1. rutile SnO<sub>2</sub> (P4<sub>2</sub>/mnm), molybdenum dopant on a tin site, charge +1, spin 1/2, about D2h symmetry, nucleus: Sn with 6 O at 2.05 to 2.10 Å, 3.21 Å from the atom with the most spin, mean of 2 alike: DFT-HSE06 (remark: the isotropic part lacks core polarization) isotropic component of the tin-119 hyperfine tensor -889 MHz, anisotropic ¹¹⁹Sn hyperfine coupling constant b (A∥ = a + 2b) -14.9 MHz